Task: estimate the r2SCAN+rVV10 + transition-state theory with a kT/h prefactor result for a silicon dangling bond back-bonded to three O atoms near the interface of nitrided SiO2 on Si0.75Ge0.25(110) strained to the Si lattice (6.1 Å into the amorphous SiO2 from interface 1, total charge 0, reaction: Si• + HF → Si-F + H) (remark: one path at one site in one model; the released atom ends up bonded, not free; not checked against measurements).
Answer: log10 of the backward rate constant in s⁻¹, including ZPE correction, at 125 °C -18.9 and log10 of the backward rate constant in s⁻¹, including ZPE correction, at 400 °C -5.7

Q: What does PBEsol give for N diffusion along the coincidence interface of Mo(110) with bcc Ta(110) (matched at 9:8 surface cells, rotated by 19.5°, Ta strained by 1.1% and 1.1%) (remark: the same calculation in r2SCAN missed its lab check; an idealized interface; metastable, as the host can rebuild around the defect; the defect probably lies lower away from the interface; an atom of the conductor has entered the other material)?
A: The energy of N in the interstitial position above its ground-state configuration there is 0.00 eV.

Task: estimate the RPBE on rescaled r2SCAN geometries result for interstitial S in TiSi [Pnma] (most stable site, S next to 4 Ti and 4 Si, S taken from S2 gas) (remark: not checked against measurements).
Answer: solution energy E_sol excluding zero-point energy 2.44 eV and E_sol incl. r2SCAN ZPE 2.49 eV

Q: What does LAK ΔSCF on r2SCAN geometries give for a Zn atom (neighbours O at 1.87, 1.87 and 1.90 Å; nearest metal Zn at 2.74 Å; 3.6 Å from the defect) at interstitial H (charge +1; as a hydroxyl; nearest metals Zn at 2.4 Å, Zn at 2.5 Å, In at 2.6 Å, In at 2.9 Å and Zn at 2.9 Å) in amorphous oxide of In and Zn in the atomic ratio 1:3 (remark: not checked against measurements; a learned potential made the glass; includes a lasting rearrangement of the glass; without the cell's charged background, about 0.2 eV higher per unit of positive charge)?
A: The Zn 2p core-level binding energy shift relative to the Zn average in the defect-free film is 0.47 eV.

Q: What does TASK give for Sc on Hf's site near the interface of monoclinic HfO2(001) on amorphous SiO2 (1.1 Å from interface 2 on the m-HfO2 side, 7-fold O-coordinated site) (remark: one site in one model; a metastable level in HSE06; involves a charge at which the stack's own anions bond to each other; the same calculation in HSE06 missed its lab check)?
A: The defect level (+1/0) measured from the valence band edge of monoclinic HfO2 is 0.23 eV.

Q: What does PBEsol ΔSCF on r2SCAN+rVV10 geometries give for a C atom (in CH2Ga; bonded to 2 H and Ga, and to Ga of the surface) of the adsorbed product of the step O-GaMe2* → O-Ga(CH2)* + CH4 (earlier: GaMe3 binds at O-H and loses Me as CH4) on hydroxylated β-Ga2O3(010) surface with 5.8 terminal and 5.8 bridging OH groups per nm² (areal coverage of 0.73 per square nanometer) (remark: its lab check passed, but had no case like this; the product may have lower forms)?
A: The C 1s binding energy (referenced to the vacuum level of the adsorbate-free surface, calibrated to one measured line) is 288.36 eV.

Q: What does DD-r2SCAN give for an As_Ga center in CuAu-I ordered In0.5Ga0.5As (M_tot = 0 μ_B at q = +2, M_tot = 1 μ_B at q = +1)?
A: The (2+/1+) double donor level above the valence band is 0.21 eV and the (2+/1+) double donor level below the conduction band is 0.44 eV.

Task: estimate the PBEsol on HSE06 geometries result for Cl on O's site next to interstitial H in monoclinic ZrO2 [P21/c] (charge -1, spin 1/2, on the O site with 3 Zr at a mean 2.09 Å, about C1 symmetry, nucleus: O with 4 Zr at 2.14 to 2.23 Å, 2.17 Å from the atom with the most spin).
Answer: isotropic hyperfine parameter a for ¹⁷O 1.32 MHz, ¹⁷O anisotropic HFCC A_aniso (A∥ = A_iso + 2A_aniso) -2.43 MHz, eQV_zz/h at the ¹⁷O nucleus -0.80 MHz and Voronoi spin population of the atom 0.031 electrons

Q: What does r2SCAN with semicore states give for an O atom (bonded to 2 Ga and 1 Zn at 1.85 to 2.00 Å) in amorphous oxide of Ga and Zn in the atomic ratio 2:1 (sample 3, generated by quenching, no defect introduced) (remark: such values missed their lab check; a learned potential made the glass)?
A: The ¹⁷O quadrupolar coupling constant C_Q is 5.23 MHz.

Task: estimate the r2SCAN result for an O atom (bonded to 4 Zn; 3.80 Å from the defect) at an O vacancy holding one H (charge -1; as H on metal; the missing O was bonded to 2 In and 1 Zn; nearest metals In at 1.7 Å, Zn at 1.8 Å, In at 2.6 Å, Zn at 2.8 Å and In at 3.0 Å) in amorphous oxide of In and Zn in the atomic ratio 1:5 (remark: such values missed their lab check; a learned potential made the glass; it may ionize in a larger cell; metals trap two of the electrons, and in HSE06 such forms are almost never as stable as charge +1).
Answer: ¹⁷O quadrupolar coupling constant C_Q 0.97 MHz and asymmetry parameter of the nuclear quadrupole interaction 0.50

Q: What does HSE06 give for the Se_Si–Cl_i pair in Si (charge 0, spin 1/2, about Cs symmetry, nucleus: Si with 3 Si at 2.34 to 2.35 Å and 1 Se at 2.41 Å, 4.15 Å from the atom with the most spin) (remark: probably depends on the cell's size; sensitive to the k-mesh; the isotropic part lacks core polarization)?
A: The ²⁹Si HFC Axx (principal value of smallest magnitude) is 0.60 MHz, the intermediate-magnitude principal value of the ²⁹Si hyperfine tensor is 0.73 MHz and the ²⁹Si principal hyperfine coupling constant of largest magnitude is -16.5 MHz.

Task: estimate the r2SCAN+rVV10 result for the etch step (*N)SiF3 + HF(g) + H2O(g) → *NH + H2O(g) + SiF4(g) (HF breaking the last Si-N back bond, with H2O as the proton's relay; once the site has reacted with 2 HF) on (0001) face of beta-Si3N4 bearing 6.0 fluorine atoms and 6.0 NH groups per square nanometer (in-plane cell area of 1.50 nm²) (remark: one edge is a state of the slab's back).
Answer: slab HOMO energy vs. vacuum before the reaction step -6.38 eV, vacuum-aligned LUMO level of the starting slab -1.76 eV, top of the slab's occupied states relative to vacuum at the end of the step, with any evolved gas removed -6.07 eV and E_LUMO of the reacted slab (E_vac = 0, any gas product removed) -1.47 eV

Task: estimate the HSE06 result for N on O's site in amorphous Ga-Zn oxide (Ga:Zn = 5:1) (mean over 4 sites with 2 Ga + 1 Zn around the replaced O) (remark: a learned potential made the glass; not checked against measurements, and a related check on crystals missed; a single hole may be bound too weakly).
Answer: (1+/0) donor level below the conduction band 1.63 eV, (0/1−) acceptor level below the conduction band 1.54 eV, (1+/0) donor level above the valence band 1.84 eV and (0/1−) acceptor level above the valence band 1.93 eV

Q: What does r2SCAN give for an additional ruthenium atom in the amorphous As2Se3 matrix (cell average, taking the minimum-energy configuration from each cell) (remark: not checked against measurements; a learned potential made the glass; the guest binds to a flaw of the glass in some cells)?
A: The (2+/1+) double donor level above the valence band is 0.17 eV, the (1+/0) donor level above the valence band is 0.32 eV and the (0/1−) acceptor level above the valence band is 0.84 eV.

Task: estimate the HSE06 result for the Mg_In–P_In pair in InP (charge 0, spin 1/2, about C1 symmetry, nucleus: In with 4 P at 2.54 to 2.61 Å, 6.43 Å from the atom with the most spin).
Answer: Voronoi spin population of the atom 0.017 electrons, Ns↑ − Ns↓ in the atom's PAW sphere 0.005 electrons, l = 1 component of the spin population in the atom's PAW sphere 0.007 electrons and integrated d spin density inside the atomic PAW sphere 0.003 electrons

Task: estimate the HSE06 at r2SCAN's lattice result for N on C's site next to a vacancy of C in 3C-SiC [F-43m] (3C polytype, charge 0, Cs symmetry, atom: the defect's N, with 3 Si as neighbours).
Answer: Einstein wavenumber ν̃_E in the stiffest direction with the remaining atoms held fixed 722 cm^-1

Q: What does r2SCAN+rVV10 give for a vacuum-separated Hf0.5Zr0.5O2 (100) slab containing 6 cation planes and constructed from the non-centrosymmetric orthorhombic structure (space group Pca2_1) (P ∥ c, alternating Hf/Zr planes, 1×2 supercell, unpassivated, 1 Mg_Hf + 1 V_O per 51 Å² cell, dopants in the subsurface cation layer of the face with the lower pre-doping vacuum level) (remark: not checked against measurements)?
A: The mean change on doping in the bond vectors of cation layer 1, counted from the face with the higher vacuum level before doping is 0.02 Å, the mean change on doping in the bond vectors of cation layer 2, counted from the face with the higher vacuum level before doping is 0.04 Å, the mean change on doping in the bond vectors of cation layer 3, counted from the face with the higher vacuum level before doping is 0.06 Å, the mean change on doping in the bond vectors of cation layer 4, counted from the face with the higher vacuum level before doping is 0.18 Å, the mean change on doping in the bond vectors of cation layer 5, counted from the face with the higher vacuum level before doping is 0.61 Å and the mean change on doping in the bond vectors of cation layer 6, counted from the face with the higher vacuum level before doping is 0.62 Å.

Task: estimate the harmonic transition-state theory on optB88-vdW//rev-vdW-DF2 result for the reaction SiHCl3* → SiCl3* + H* on Si-terminated PtSi(011) (axes b < a < c) precovered with 3.8 CH3 per nm² (A = 1.58 nm²) (remark: the same calculation in rev-vdW-DF2 missed its lab check on clean surfaces' barriers; may be too fast, as any rise to the separated fragments isn't counted).
Answer: log10 k_fwd (s⁻¹) at 200 °C 9.8, log10 k_fwd (s⁻¹) at 300 °C 10.2, log10 k_fwd (s⁻¹) at 400 °C 10.5 and log10 of the reactive sticking probability at 300 °C, assuming no blocking by the layer -0.7

Q: What does r2SCAN+rVV10 give for pyridine adsorbed on GaN(0001), with three Cl for every four top Ga atoms (intact molecule, surface coverage 0.95 nm^-2) (remark: not checked against measurements; the slab has an unscreened polarization field)?
A: The adsorbate binding energy Eb (more negative = stronger binding) is -0.39 eV.

Q: What does HSEsol give for the Y_Hf–H_i pair in monoclinic HfO2 (most stable configuration of each charge state) (remark: the pair may not be bound; not checked against measurements)?
A: The P_min (q = -2, EF at VBM), lowest principal value of the elastic dipole tensor Pij (P > 0 for expansion) is 8.5 eV, the intermediate principal value of the elastic dipole tensor (positive = expansive) for charge state -2, Fermi level at the VBM is 14.0 eV and the elastic dipole tensor, max. principal value (q = -2, EF at VBM, > 0 for expansion) is 20.5 eV.

Task: estimate the PBEsol on HSE06 geometries result for Cr on Ti's site in anatase TiO2 [I41/amd] (charge 0, spin 1, about C2v symmetry, nucleus: O with 1 Cr at 1.77 Å and 2 Ti at 2.04 Å, 1.77 Å from the atom with the most spin).
Answer: isotropic hyperfine parameter a for ¹⁷O 3.33 MHz, ¹⁷O anisotropic HFCC A_aniso (A∥ = A_iso + 2A_aniso) 5.66 MHz, eQV_zz/h at the ¹⁷O nucleus 1.31 MHz and Voronoi spin population of the atom -0.060 electrons

Task: estimate the ωB97M-V/SMD//B3LYP-D4 result for the intermediate in the aqueous oxidation of the Si-Si bond of SiF-Si at a corner of a ten-atom cage cut from silicon and capped with H, as on a (111) face (a cluster model of silicon) by H2O2 with NH3 (3 further explicit waters, etchant at 1 mol/L, its parts already together, multistep oxidation; at this point: adduct).
Answer: Si(central)–Si(leaving) Wiberg index 0.76, q_IAO(central Si) 0.81 e, intrinsic atomic orbital (IAO) charge of the departing silicon 0.05 e and WBI of the newly formed Si–O bond 0.44

Q: What does PBEsol on rescaled r2SCAN geometries give for a free-standing 0.48 nm diameter [0001] nanowire of NbSi2 [P6222] (8 atoms per repeat, as Nb3Si5) (remark: not checked against measurements; partly reconstructed from the ideal cut)?
A: The per-atom excess energy E_exc vs. bulk (0 K, extra atoms vs. Nb metal) is 1.710 eV/atom and the E_excess/A_nominal at 0 K (surplus atoms vs. metallic Nb) is 2.24 J/m^2.

Q: What does r2SCAN+rVV10//rev-vdW-DF2 give for the reaction Ni(tmeda)Cl2* → Ni(tmeda)Cl* + Cl* on Al/Ni-terminated NiAl(110) precovered with 3.0 CH3CH(CH2)CH3 per nm² (1.64 nm² cell, tmeda: tetramethylethylenediamine) (remark: the same calculation in rev-vdW-DF2 missed its lab check on clean surfaces' barriers; the barrier may be far too high, as the path may not begin at the reactant's lowest pose; may be bound too weakly, as this method favours another spin)?
A: The activation energy (Ea) relative to the adsorbed reactant state is 0.04 eV and the transition-state energy relative to that on the clean surface, both referenced to the gas phase is 0.36 eV.

Q: What does ωB97M-V/C-PCM//B3LYP-D4 give for the aqueous cleavage of the Ge-Ge bond of GeH2(GeH3)-GeH3 (a cluster model of germanium) by water (6 further explicit waters, in pure water, an alternative to the lowest path found, direct path with no adduct) (remark: this method missed its lab check; ωB97M-V's barriers for Ge and SiGe are far above those from measured etch rates)?
A: The Gibbs free energy barrier at 25 °C (largest rise from the reactants or any preceding minimum) is 190.9 kJ mol⁻¹.

Q: What does r2SCAN give for AlAs:C (F-43m, N_C = 6.8×10²⁰ cm⁻³, 3.12% of As sites) (neutral dopants in a periodic supercell, undoped r2SCAN lattice parameters) (remark: not checked against measurements)?
A: The spin–orbit coupling (SOC) contribution to the depth of EF below the valence band top for the pure host with rigid bands at the same hole density is 0.077 eV.

Q: What does G0W0@ωB97X-D3(BJ)//ωB97X-D3(BJ) give for gaseous SiH3(vinyl) (name: vinylsilane) (remark: not checked against measurements)?
A: The binding energy of the occupied level numbered 8 from the HOMO, degenerate sets counted once is 24.5 eV.

Q: What does RPBE//r2SCAN+rVV10 give for a neutral Bi atom on Si's site in clean Si(001)-2×1, with its top layer of Sb (2.36 nm² cell) (remark: r2SCAN+rVV10 missed its lab check)?
A: The E_seg, 9th → 3rd layer, between dimer rows (negative if favorable) is -0.22 eV, the E(layer 4, between dimer rows) − E(layer 9) is -0.15 eV and the E_seg, 9th → 6th layer (negative if favorable) is -0.03 eV.

Q: What does r2SCAN give for an O atom (bonded to 3 In and 1 Zn; 2.88 Å from the defect) at an O vacancy holding one H (charge -1; as H on metal; the missing O was bonded to 3 In and 1 Ga; nearest metals Ga at 1.8 Å, In at 2.2 Å, In at 2.4 Å, In at 2.5 Å and Ga at 3.4 Å) in In-Ga-Zn oxide (amorphous, 2:1:2 metal atomic ratio) (remark: such values missed their lab check; a learned potential made the glass; it may ionize in a larger cell; metals trap two of the electrons, and in HSE06 such forms are almost never as stable as charge +1)?
A: The ¹⁷O quadrupolar coupling constant C_Q is 3.25 MHz and the asymmetry parameter of the nuclear quadrupole interaction is 0.22.

Q: What does PBEsol give for Bi/Na-substituted BaTiO3 in the perovskite structure (1 Ba-site Bi and 1 Ba-site Na per 8 f.u.) (lowest-energy configuration found, zero stress, space group Cm, pseudocubic axes with a ≤ b ≤ c) (remark: not checked against measurements; functionals give different space groups)?
A: The lattice parameter a is 3.927 Å, the b-axis length is 3.927 Å, the lattice constant c is 4.084 Å, the volume per f.u. is 62.98 Å^3 and the mean metal–anion–metal bridging angle between octahedra is 170.3 degrees.

Q: What does r2SCAN+rVV10//rev-vdW-DF2 give for the surface step SiHCl3* → SiHCl2* + Cl* on the Ni termination of δ-Ni2Si(100) (cell axes b < a < c) covered beforehand with 2.9 CH2CHCH2 per nm² (A = 1.05 nm²) (remark: not checked against measurements; the layer rearranges into a higher form than its reference, and a lower one may exist; a pose with a barely broken bond is lower; an adsorbed state may be short-lived)?
A: The ΔrE for separately adsorbed species is -0.71 eV.

Q: What does r2SCAN+rVV10 give for supported In_4 cluster on bare β-phase Mo2N(001) (most stable structure located, not reacted with the substrate) (remark: this method missed its lab check; the slab's magnetism may be an artefact)?
A: The cluster binding energy per atom vs. separated adatoms on the surface (positive = bound) is 0.14 eV, the detachment energy of one atom to an isolated adatom is 0.19 eV, the E_bind per atom, free-atom reference (positive = stable) is 3.28 eV and the energy required to break up into separate 2- and 2-atom clusters on the surface is 0.55 eV.